DFT results

| formula | space group | system | theory | remark | engineering shear strain γ<sub>m</sub> corresponding to the stress maximum [%] |
|---|---|---|---|---|---|
| Ni3Sn4 | C2/m | Ni3Sn4-type structure, axes b < c < a, β = 105°, in shear on (010) along [001], other stresses relaxed | RPBE | not checked against measurements | 21 |
| NbAl3 | I4/mmm | D022 structure, in shear on (001) along [110], other stresses relaxed | RPBE | not checked against measurements; in r2SCAN an instability sets in before the peak | 24.5 |